DFT results

Ni2AuCu [C2/m] by DFT (r2SCAN) (remark: doubtful) → density of states within about 0.4 eV of the Fermi energy 0.859 states/eV per atom, maximum zone-centre phonon frequency ω_max of the modelled cell 247.7 cm⁻¹
Fe8B3C [P422] by PBEsol+SOC → density of states within about 0.4 eV of the Fermi energy 0.831 states/eV per atom, maximum local spin moment 1.890 Bohr magnetons, maximum absolute m_orb over all atomic sites 0.043 Bohr magnetons
ordered Cd0.5Zn0.5Sc [P4/mmm] by HISS+SOC → density of states within about 0.4 eV of the Fermi energy 0.478 states/eV per atom
WTi3SSe7 [P3m1], on the lattice of WMo3SSe7 by rVV10 → density of states within about 0.4 eV of the Fermi energy 0.411 states/eV per atom
TaNb3Au [Cm] by DFT (r2SCAN) → density of states within about 0.4 eV of the Fermi energy 0.896 states/eV per atom, maximum zone-centre phonon frequency ω_max of the modelled cell 225.5 cm⁻¹, excess enthalpy over a mechanical mixture of I4/m Ta4Au and I4/m Nb4Au 0.473 meV/atom
Ta2Mo4CrWN4 [I4mm] by hybrid DFT (HSE06) → density of states within about 0.4 eV of the Fermi energy 0.187 states/eV per atom, spin polarisation in the vicinity of the Fermi level 6.32 %, maximum local spin moment 2.960 Bohr magnetons
TiCr3N4 [Pm-3m] by PBEsol+SOC (remark: not the ground state) → density of states within about 0.4 eV of the Fermi energy 0.649 states/eV per atom, maximum local spin moment 2.481 Bohr magnetons, maximum absolute m_orb over all atomic sites 0.034 Bohr magnetons
Mg6IrRh2Cu3 [C2/m] by DFT (LDA) → density of states within about 0.4 eV of the Fermi energy 0.338 states/eV per atom
ordered Sr0.5Ca1.5Pt2Ga [C2] by HISS → density of states within about 0.4 eV of the Fermi energy 0.325 states/eV per atom, excess enthalpy over a mechanical mixture of Immm Ca2Pt2Ga and Immm Sr2Pt2Ga 6.921 meV/atom
Sc3Sb2Te [Immm] by BEEF-vdW → density of states within about 0.4 eV of the Fermi energy 0.495 states/eV per atom
Al3BP3Sb [Pmm2], on the lattice of Al3BP3As by DFT (LDA) → density of states within about 0.4 eV of the Fermi energy 0.097 states/eV per atom
Ti3GaN [P4/mbm] by DFT (r2SCAN) → density of states within about 0.4 eV of the Fermi energy 0.730 states/eV per atom, arithmetic mean of the Voigt and Reuss shear moduli 65.14 GPa, Hill Young's modulus EH 173.9 GPa, C11 306.6 GPa, C12 97.78 GPa, C13 135.7 GPa
Mn2RuAl3 [P4/mmm] by r2SCAN+rVV10 → density of states within about 0.4 eV of the Fermi energy 0.431 states/eV per atom, spin polarisation in the vicinity of the Fermi level -25.34 %, maximum local spin moment 3.152 Bohr magnetons
Ti2RuSi2 [C2/m] by vdW-DF2 (remark: doubtful: the average over energy may be far from the value at the Fermi level itself, and can even change the other way) → density of states within about 0.4 eV of the Fermi energy 0.833 states/eV per atom
ordered WS1.5Se0.5 [Imm2] by DFT (PBEsol) → density of states within about 0.4 eV of the Fermi energy 0.462 states/eV per atom
ZrWSn2S8 [C2/m] by hybrid DFT (HSE06) → density of states within about 0.4 eV of the Fermi energy 0.268 states/eV per atom